compound & symmetry & method & ΔH$_{f}$ [eV/atom] \\
\hline
HoClF2 & P42/mnm & r²SCAN+rVV10 & -3.85 \\
La$_{5}$SnSe$_{4}$ & I4/m & r²SCAN+rVV10 & -2.02 \\
AgHgS & C2/m & HSE06 & -0.17 \\
TiPd$_{2}$Be & P4/mmm & r²SCAN & -0.58 \\